DFT results

When GaHf4N3 in P6_3/mmc, No. 194 is calculated with r²SCAN, the shear modulus is 131 GPa and the Young's modulus is 326 GPa.

We ran r²SCAN on Rh2Si2Y in I4/mmm, No. 139 and found that its elongation of the equilibrium shape is 1, its flatness of the equilibrium shape is 1.26, its share of the equilibrium shape on its main form of face is 36.2 %, its mean surface energy of the equilibrium shape is 1.83 J/m², its formation energy of a 5 nm particle is -0.956 eV per atom and its sphericity of the equilibrium shape is 0.95.

We ran r²SCAN on the (112) surface of AlCuNi6 in P4/mmm, No. 123 and found that its work function is 4.9 eV.

We ran r²SCAN on Al2PmZn2 in I4/mmm, No. 139 and found that its volume is 19 Å³ per atom.

When BaMgO5Tb2 in Immm, No. 71 is calculated with r²SCAN (on a learned potential's structures, which DFT didn't relax again where its forces were small, with any size correction from that potential's own relaxations) (remark: here with no correction for the supercell's size), the migration barrier for interstitial H along the easiest path is 0.416 eV.

We ran HSEsol on AuCsGeSe3 in C2/m, No. 12 and found that its net magnetic moment is 0.0 μB per atom.

We ran r²SCAN on Co3Ru in Fm-3m, No. 225 and found that its mean energy of a set of vacancies is 1.44 eV.

We ran r²SCAN+U on Ir8La16Ni7O48Sn in P-1, No. 2 and found that its volume is 13 Å³ per atom.

We ran r²SCAN on Nb6Mo5Ru in Immm and found that its shear modulus is 94 GPa and its Young's modulus is 247 GPa.

When Pd32C in Pm-3m (no spin) is calculated with r²SCAN, the formation energy is 0.0 eV per atom.

We ran r²SCAN on AlBa24O60Sc23 in Pm, No. 6 and found that its formation energy is -3.4 eV per atom.

When wakefieldite (yttrium orthovanadate) is calculated with r²SCAN, with faces that a learned potential relaxed and DFT didn't, the formation energy of a 5 nm particle, from slabs that a learned potential relaxed and DFT didn't is -3.197 eV per atom.

When Ca8CuIn4Se20Tm4 in P1, No. 1 (no spin) is calculated with r²SCAN+rVV10, the formation energy is -1.7 eV per atom.

When wurtzite-stannite copper cadmium germanium sulfide in Pmn2_1, No. 31 is calculated with r²SCAN, the bulk modulus is 76 GPa.

We ran r²SCAN on the (001) surface of InO2Sc3 in Pmmn, No. 59 and found that its work function is 4.0 eV.

We ran the study of a defect (r²SCAN, against HSE06's band edges, with one trapped carrier's self-interaction removed) on lithium in an interstitial position (Li_i) in yttrium gallium garnet (Y3Ga5O12) in Ia-3d, No. 230 and found that its defect's formation energy in mid-gap, under the growth that favours it is 0.87 eV and its interstitial's formation energy in mid-gap, from its element is -0.70 eV.